Simulation summary

Within r²SCAN, solute Mo atoms in niobium disilicide (P6222, hexagonal) (rich limits set by the pure elements or spontaneous vacancies, ignoring other compounds) (remark: this method missed its lab check; this route is in doubt) is found to have an equilibrium activation energy of diffusion by Nb vacancies, from its most stable site (Nb-rich) of 8.95 eV and an equilibrium activation energy of diffusion by Nb vacancies, from its most stable site (Si-rich) of 7.35 eV. Within RPBE on r²SCAN geometries, solute Au atoms in Nb4N3 (I4/mmm, tetragonal) (rich limits set by the pure elements or spontaneous vacancies, ignoring other compounds) (remark: the same calculation in r2SCAN missed its lab check; this route is in doubt) is found to have an equilibrium activation energy of diffusion by Nb vacancies, from its most stable site (Nb-rich) of 4.32 eV and an equilibrium activation energy of diffusion by Nb vacancies, from its most stable site (N-rich) of 2.95 eV.